Computed values

When the product complex of the gas-phase reaction MoH2Cp2 + Si(NH2)4 → MoH2(NH2)Cp + Si(NH2)3(cyclo[CHCHCHCHCH]) (singlet; second reactant: a molecular model of an amino group; surface modeled: silicon nitride) is calculated with ωB97X-D3(BJ), the r_Mo–C (bond cleaved in the reaction) is 3.95 Å, the Mayer bond order (MBO) of the Mo–C bond cleaved during the reaction is 0.00, the r_Si–N (bond cleaved in the reaction) is 3.70 Å, the Mayer bond order (MBO) of the Si–N bond cleaved during the reaction is 0.00, the Mo-N bond distance (bond that forms during the reaction) is 1.97 Å and the MBO of the Mo–N bond that forms in the reaction is 1.06.
When the TS of the protolysis Mo(CH₂CHCH₂)₄(g) + HCl(g) → Mo(CH₂CHCH₂)₃Cl(g) + CH₃CHCH₂(g) (singlet path, step 1 of 2) is calculated with ωB97X-D3(BJ), the r_Mo–C (bond cleaved in the reaction) is 2.28 Å, the Mayer bond order (MBO) of the Mo–C bond cleaved during the reaction is 1.57, the r_H–Cl (bond cleaved in the reaction) is 1.71 Å, the Mayer bond order (MBO) of the H–Cl bond cleaved during the reaction is 0.47, the Mo-Cl bond distance (bond that forms during the reaction) is 3.89 Å and the MBO of the Mo–Cl bond that forms in the reaction is 0.06.
When the gas-phase reaction MoH2Cp2 + Si(CH3)(OSiH3)3 → MoH2(CH3)Cp + Si(OSiH3)3(cyclo[CHCHCHCHCH]) (second reactant: a molecular model of a methyl; surface modeled: a low-k organosilicate) is calculated with ωB97X-D3(BJ), the Mo–C internuclear separation for the new bond in the first-listed product is 2.08 Å, the Mayer bond order of the new Mo-C bond in the first product is 1.01, the charge on Mo in the first product from Hirshfeld population analysis is 0.46 e, the length of the newly formed Si–C bond in the second product is 1.87 Å, the Mayer bond order of the new Si-C bond in the second product is 0.98 and the q_Hirshfeld(Si) at the reaction site in the second product is 0.56 e.
When the reactant complex of the gas-phase ligand exchange Mo(CH2CHCH2)Cp(CO)2 + AlI3 → MoCpI(CO)2 + Al(CH2CHCH2)I2 (singlet) is calculated with ωB97X-D3(BJ), the r_Mo–C (bond cleaved in the reaction) is 2.21 Å, the Mayer bond order (MBO) of the Mo–C bond cleaved during the reaction is 1.96, the r_Al–I (bond cleaved in the reaction) is 2.49 Å, the Mayer bond order (MBO) of the Al–I bond cleaved during the reaction is 1.09, the Mo-I bond distance (bond that forms during the reaction) is 4.69 Å and the MBO of the Mo–I bond that forms in the reaction is 0.00.